[DFT-r2SCAN] trigonal Au3MgY2 (P-3m1, #164): avg. Im ε_inter for λ from 800 to 2500 nm = 37
[DFT-r2SCAN] orthorhombic RuY3O7 (Amm2, #38): modulus of rigidity = 78.5 GPa, elastic modulus (E) = 197 GPa, Poisson's ratio (μ) = 0.26, mass per unit volume = 5.68 g/cc, bulk modulus (K) = 121 GPa, universal anisotropy factor A_U = 0.73
[DFT-r2SCAN] orthorhombic RuTmB2 (Pnma, #62): shortest B–B distance = 1.75 angstrom, minimum ruthenium–boron bond distance d_min = 2.23 angstrom, minimum thulium–boron bond distance d_min = 2.58 angstrom
[DFT-r2SCAN] Cd4BeS5 (I-4): conduction-band effective mass parallel to the ab plane = 0.21 m_0, m_e* along c = 0.20 m_0
[DFT-r2SCAN] orthorhombic Al5Zn4Ag2 (Pbam, #55): ε_1 at 633 nm = -37, dielectric loss factor ε″ at 633 nm wavelength = 23
[DFT-r2SCAN] cubic RuLaRa2O6 (Fm-3m, #225): 5d orbital population per La atom (occupied states) = 1.4, DOS-weighted average of E − E_VBM over occupied La 5d states = -3.10 eV, 4f orbital population per La atom (occupied states) = 0.3, DOS-weighted average of E − E_VBM over occupied La 4f states = -2.00 eV, 4d orbital population per Ru atom (occupied states) = 5.5, DOS-weighted average of E − E_VBM over occupied Ru 4d states = -4.01 eV
[DFT-r2SCAN] tetragonal PdSc3O (I4/mcm, #140): Sc-3d N(E_F) per eV per Sc atom = 1.08, Pd-4d N(E_F) per eV per Pd atom = 0.17, O-2p N(E_F) per eV per O atom = 0.031
[DFT-r2SCAN] Ca2Ag3AuGa4 (P-4m2): bare Drude plasma energy = 5.84 eV, lowest bare plasma energy over all polarisations = 4.24 eV, lowest plasmon energy ħω_pl = 11.28 eV, LSPR quality factor −ε′/ε″ (λ = 633 nm) = 1.3, solar absorptivity of the opaque material = 24 %, visible light transmittance of a 10 nm film = 36 %
[DFT-r2SCAN] Ca2Pt4Ga3Si (P-4m2): R(450 nm) = 58 %, R(550 nm) = 66 %, R(633 nm) = 67 %, R(650 nm) = 67 %
[r²SCAN shifted to the HSE06 gap] cubic Mg2Na2P3O9N (P213, #198): direct absorption onset at α = 10 μm⁻¹ = 8.72 eV, 589 nm absorption coefficient due to k-conserving transitions = 0.00 per μm, ideal solar cell efficiency for a 0.5 μm thick absorber with direct absorption only = 0.0 %
[DFT-r2SCAN] Pd12Cu6Ge (R-3): ω_p = 3.32 eV, square root of the mean-square Fermi velocity = 2.99 ×10⁵ m/s, product of electrical resistivity ρ and carrier mean free path λ = 16.9 ×10⁻¹⁶ Ω m², lowest plasma frequency ω_p = 2.95 eV, largest principal plasma frequency = 3.95 eV, ρλ product along the best axis = 12.4 ×10⁻¹⁶ Ω m²
[DFT-r2SCAN] Yb3GeO (Pnma): mean Bader effective charge Q_B of Yb = 1.26 e, mean Bader effective charge Q_B of Ge = -2.27 e, mean Bader effective charge Q_B of O = -1.51 e
[r²SCAN+rVV10] triclinic Bi2S6O21 (P-1, #2): 2p orbital population per O atom (occupied states) = 4.8, DOS-weighted average of E − E_VBM over occupied O 2p states = -3.01 eV
[DFT-HSE06] hexagonal SnP3O9 (P-6c2, #188): calculated smallest direct gap = 1.40 eV, calculated SOC-corrected band gap = 1.35 eV
[r²SCAN+U] monoclinic Co2O5P (C2/c, #15): 3d orbital population per Co atom (occupied states) = 7.0, DOS-weighted average of E − E_VBM over occupied Co 3d states = -3.67 eV, 3p orbital population per P atom (occupied states) = 1.0, DOS-weighted average of E − E_VBM over occupied P 3p states = -5.94 eV, 2p orbital population per O atom (occupied states) = 5.1, DOS-weighted average of E − E_VBM over occupied O 2p states = -3.60 eV
[r²SCAN+rVV10] C11H16Cl3N5Pd (P-1): 1s orbital population per H atom (occupied states) = 0.6, DOS-weighted average of E − E_VBM over occupied H 1s states = -6.11 eV, 3p orbital population per Cl atom (occupied states) = 5.4, DOS-weighted average of E − E_VBM over occupied Cl 3p states = -2.55 eV
[DFT-r2SCAN] trigonal Ga2ZnY3 (P-3m1, #164) (remark: metallic, and in good metals electrons carry most of the heat): Pugh's ratio B/G = 1.70, longitudinal wave velocity = 4.65 km s⁻¹, shear-wave speed c_s = 2.67 km s⁻¹, mean acoustic wave velocity = 2.97 km s⁻¹, Debye temperature T_D = 313 K, minimum lattice contribution to the thermal conductivity = 0.70 W/m·K
[r²SCAN+rVV10] tetragonal Au4AgSr2Sb3 (P-4m2, #115): average Bader volume of Sr = 20.0 Å^3, average Bader volume of Ag = 21.1 Å^3, average Bader volume of Au = 26.0 Å^3, average Bader volume of Sb = 26.2 Å^3
[r²SCAN+rVV10] Ba2CrS3 (Pnma): Cr-site V_zz = 1.40 ×10²¹ V/m², η_Q(Cr) = 0.25, magnitude of the Cr quadrupole coupling constant = 5.09 MHz, max. NQR freq. (Cr) = 2.57 MHz
[r²SCAN+U] eldfellite (sodium iron(III) sulfate): 3d orbital population per Fe atom (occupied states) = 5.6, DOS-weighted average of E − E_VBM over occupied Fe 3d states = -6.03 eV, 3p orbital population per S atom (occupied states) = 1.2, DOS-weighted average of E − E_VBM over occupied S 3p states = -6.24 eV, 2p orbital population per O atom (occupied states) = 4.9, DOS-weighted average of E − E_VBM over occupied O 2p states = -3.05 eV
[r²SCAN+rVV10] cubic LuKCs2I6 (Fm-3m, #225): formation energy relative to the convex hull = 39 meV per atom, cohesive energy of the solid = 3.25 eV/atom, mass per unit volume = 4.31 g/cc, ΔH_f (incl. SOC) = -1.650 eV/atom
[DFT-r2SCAN] monoclinic TiPtLi4O6 (C2, #5): average Bader volume of Li = 2.9 Å^3, average Bader volume of Pt = 12.3 Å^3, average Bader volume of Ti = 6.7 Å^3, average Bader volume of O = 12.8 Å^3
[r²SCAN+U] monoclinic MnWP2O8 (P21/m, #11): minimum phosphorus–oxygen bond distance d_min = 1.49 angstrom, minimum tungsten–oxygen bond distance d_min = 2.01 angstrom, minimum manganese–oxygen bond distance d_min = 2.03 angstrom
[r²SCAN+rVV10] orthorhombic Ag2K2GeSe4 (Fddd, #70): elastic stiffness constant C11 = 48.4 GPa, elastic stiffness constant C12 = 17.8 GPa, elastic stiffness constant C13 = 24.5 GPa, elastic stiffness constant C22 = 35.9 GPa, elastic stiffness constant C23 = 18.4 GPa, elastic stiffness constant C33 = 44.0 GPa
[DFT-r2SCAN] orthorhombic AuRh6Sc5 (Immm, #71): mean Bader effective charge Q_B of Sc = 1.58 e, mean Bader effective charge Q_B of Rh = -1.20 e, mean Bader effective charge Q_B of Au = -0.72 e
[r²SCAN+rVV10 shifted to the HSE06 gap] rhombohedral TiSe2O6 (R3, #146): direct absorption onset at α = 1 μm⁻¹ = 4.15 eV, calculated absorption threshold measured from the band-gap energy = 0.36 eV, direct absorption onset at α = 10 μm⁻¹ = 4.40 eV, 589 nm absorption coefficient due to k-conserving transitions = 0.00 per μm, ideal solar cell efficiency for a 0.5 μm thick absorber with direct absorption only = 0.0 %
[r²SCAN shifted to the HSE06 gap+SOC] Cs2PbBr3F (Immm): calculated absorption threshold measured from the band-gap energy = 0.00 eV, direct absorption onset at α = 10 μm⁻¹ = 3.66 eV, 589 nm absorption coefficient due to k-conserving transitions = 0.00 per μm, ideal solar cell efficiency for a 0.5 μm thick absorber with direct absorption only = 12.3 %
[DFT-r2SCAN] tetragonal BiGa3Au4Ba2 (P-4m2, #115): 5p orbital population per Ba atom (occupied states) = 6.0, DOS-weighted average of E − E_F over occupied Ba 5p states = -13.84 eV, 5d orbital population per Au atom (occupied states) = 9.7, DOS-weighted average of E − E_F over occupied Au 5d states = -4.87 eV, 4s orbital population per Ga atom (occupied states) = 1.6, DOS-weighted average of E − E_F over occupied Ga 4s states = -6.13 eV
[DFT-r2SCAN] Hf2ZrAu (P4/mmm): density of states at the Fermi level with spin-orbit coupling = 0.72 per eV per atom
[r²SCAN+U+rVV10 shifted to the HSE06 gap] Ag3VCl7 (Cm): n (λ = 589 nm, E at 47° to a) = 1.74, principal refractive index at 589 nm (axis inclined 14° to c) = 1.90, refractive index along the b axis at 589 nm = 1.99
[DFT-r2SCAN] tetragonal Ga2AgPd7 (I4/mmm, #139): volume per atom = 16.0 Å³ per atom
[DFT-r2SCAN] orthorhombic thallium selenate (P212121, #19): valence-band separation E_v1 − E_v2 = 0.00 eV